dimerized Ge(100)-(2×1) with one terminal Ge-Br bond per dimer atom, etch step (*Ge)2(*GeBr)GeBr + H2O(g) → (*Ge)2(*GeBr)Ge(OH) + HBr(g) (H2O replacing Br), 1.28 nm² cell
functional: rev-vdW-DF2//r2SCAN+rVV10
remark: r2SCAN+rVV10 missed its lab check on barriers
barrier height ΔE‡ above the adsorbed pre-reaction complex: 1.08 eV
ΔE‡ measured from the separated reactants: 0.62 eV
reverse activation energy relative to the adsorbed products: 0.19 eV
overall activation energy (maximum energy rise from any state to any later state, desorption included): 1.18 eV

a-SiO2 with a free-OH surface coverage of 1.4 groups/nm², etch step (*O)2SiF2 + HCl(g) → (*O)SiClF2 + *OH (HCl breaking the Si-O back bond; once the site has reacted with 1 HF), at the Si that starts bonded to F at 1.58, F at 1.58, O at 1.59 and O at 1.61 Å, whose 1.59 Å bond breaks, 1.45 nm² cell
functional: RPBE//r2SCAN+rVV10
remark: r2SCAN+rVV10 missed its lab check on barriers; one patch of a glass that a learned potential made; one site of one small amorphous model; the surface is metastable, as it has a lower form
barrier height ΔE‡ above the adsorbed pre-reaction complex: 1.53 eV
ΔE‡ measured from the separated reactants: 1.75 eV
reverse barrier: 0.81 eV
overall activation energy (maximum energy increase from any state to any subsequent state): 1.75 eV